Calculated properties

## ordered InAl0.5Ga2.5NAs3 (space group Cm, no. 8)
DFT (PBE) results
mean distance from Ga to its nearest neighbour: 2.175 Å
mean distance from Al to its nearest neighbour: 1.904 Å

## Al4Ga8C3 (space group C2)
DFT (PBE) results
mean distance from Ga to its nearest neighbour: 2.295 Å
mean distance from Al to its nearest neighbour: 2.242 Å